Crystal; Case; Method; Remark; Surface reaction energy ΔE, each adsorbate in its own cell [eV]
reaction Al(iPr-amd)(CH3)2* → Al(iPr-amd)(CH3)* + CH3* on Al/Co-terminated CoAl(110); iPr-amd: N,N'-diisopropylacetamidinate; optB88-vdW//rev-vdW-DF2; this method puts whole depositions too far uphill; -0.76